DFT (r2SCAN) predicts that the (110) surface plane of eta-Ti3NiAl2N (top layer Al, then 2 Ti) has a work function of 3.7 eV.
hybrid DFT (HSE06) predicts that the In-vacancy pair (In_Ga–Vac_Ga) in wurtzite gallium nitride (P63mc, #186) (remark: In_Ga–v_Ga(+1) can rearrange into a lower defect; In_Ga–v_Ga can rearrange into a lower defect; shallow levels aren't counted) has a highest stable charge of 1 e.
DFT (r2SCAN) predicts that the (11-20) surface plane of La3AlVS7 (P63, #173) (top layer La, then LaS2) has a moment within spheres of topmost atoms (V) of 2.20 μB.
DFT (r2SCAN) gives the (100) surface of Y5Ge4 (Cmce) (ending in Ge over 2 Y) a surface energy of 1.1 J/m².
hybrid DFT (HSE06) gives the (111) surface plane of brannerite-type copper metavanadate (C2/m, #12) (top layer O, then 2 O, from the bulk band edges) an ionization potential of 8.7 eV.
DFT (r2SCAN) predicts that P on Si's site next to P on Si's site in Si2N2O (Cmc21) has a binding energy (positive if they attract) (P_Si(+1) + P_Si(+1) → P_Si–P_Si(+2)) of -0.85 eV, a binding energy (positive if they attract) (P_Si(-1) + P_Si(+1) → P_Si–P_Si(0)) of 1.87 eV and a binding energy (positive if they attract) (P_Si(-1) + P_Si(-1) → P_Si–P_Si(-2)) of 0.27 eV.
DFT (r2SCAN) gives a neutral Cu vacancy in L12 Cu3Au (Pm-3m) (Cu-rich) a formation energy of 0.8 eV.
DFT (r2SCAN) predicts that the (001) surface plane of Ba3LaB24 (P4/mmm, #123) (top layer a half layer of Ba, then B, 4 B, B and La) has a work function of 2.6 eV.
DFT (r2SCAN) predicts that the (001) surface plane of Nb3As (P42/n, #86) (top layer Nb (out of NbAs), then As (out of NbAs) and 2 Nb) has a tensile surface stress averaged over directions of 2.4 N/m.
DFT (r2SCAN) predicts that the (20-1) surface plane of TaW8Mo3 (C2/m, #12) (top layer Mo, then Ta) has a work function of 3.9 eV.
hybrid DFT (HSE06) predicts that the (010) surface plane of aluminum vanadate (AlVO4) (P-1, #2) (top layer O, then AlVO (out of Al2VO2), O and O, from the bulk band edges) has an ionization potential of 8.6 eV.
hybrid DFT (HSE06) predicts that the S-Ti pair (S_O–Ti_Ga) in beta-gallium oxide (remark: S_O–Ti_Ga(+5) may not be converged) has a net spin moment (charge +5) of 0 μB.
r2SCAN+rVV10 with HSE06 band edges gives vanadium substituting for Mg in ordered Mg0.8Zn0.2Se (R3m, #160) (site 3a at 0 0 0.4) an emission width at 300 K (hole capture at charge 0) of 0.38 eV.
DFT (r2SCAN) gives a configurationally random alloy of ZnSe1−xOx (x = 0.073) (F-43m, #216) a formation energy of -0.9 eV per atom.
r2SCAN with HSE06 band edges predicts that an O vacancy defect in scheelite-type potassium pertechnetate (remark: further charges may be stable) has a unpaired electrons (charge +2) of 0.00, a unpaired electrons (charge +1) of 1 and a unpaired electrons (charge 0) of 0.00.
r2SCAN+U+rVV10 gives V3SeBr7 (Cm, #8) an exfoliation energy of 14.6 meV/Å², an exfoliation energy of 63 meV/atom, a layer step in vacuum level of 0.18 eV, a layer net moment of 6 μB per formula unit and a layer thickness between outermost nuclei of 2.95 Å.